Calculated properties

Compound & Symmetry & System & Method & Remark & Result \\
\hline
Co$_{0.746}$Al$_{0.254}$ & Fm$\bar{3}$m, cubic & random alloy & DFT-r2SCAN & - & mixing enthalpy ΔH$_{mix}$ -124.1 meV atom⁻¹; alloy interaction parameter -0.655 eV per shared site; net spin magnetization 1.20 μB/atom; ρ$_{calc}$ 7.30 g/cm^3; (V − V$_{Vegard}$)/V$_{Vegard}$ -3.7 % \\
orthorhombic CoB & Pnma, orthorhombic & point defect V$_{\mathrm{B}}^{×}$, under boron-rich conditions & DFT-r2SCAN & - & defect formation enthalpy ΔH$_{f}$ 1.65 eV \\
cubic HfZr$_{3}$C$_{4}$ & Pm$\bar{3}$m, cubic & (2 1 0) face, Zr$_{2}$C$_{2}$ termination above HfZrC$_{2}$ & DFT-r2SCAN & - & workfunction 3.53 eV \\
orthorhombic WOF$_{3}$ & P2$_{1}$2$_{1}$2$_{1}$, orthorhombic & (0 0 1) face, a half-occupied layer of F termination above W, OF, OF, W, 4 F and W, from the bulk band edges & r²SCAN+U & - & valence band maximum below the vacuum level 7.73 eV \\
SrPd2Cu3 & P6/mmm & (10-11) surface, ending in Pd over SrCu2 & DFT-r2SCAN & - & workfunction 3.56 eV \\
rhombohedral Ca$_{2}$Pd$_{3}$Al & R$\bar{3}$m, rhombohedral & (01$\bar{1}$2) face, a half-occupied layer of PdAl termination above Ca & DFT-r2SCAN & - & half the trace of the surface stress tensor (tensile positive) 1.5 N/m \\
monoclinic Ga$_{2}$O$_{3}$ & - & C$_{\mathrm{O}}$-F$_{\mathrm{O}}$ complex & PBE0 & the host may rearrange around C_O–F_O(+3) & (3+/1+) level relative to the valence band maximum 2.45 eV \\
Ge$_{1.111}$Si$_{1.889}$N$_{4}$ & P6$_{3}$/m, hexagonal & random alloy & DFT-r2SCAN & - & cell volume per atom 11.1 Å^3/atom \\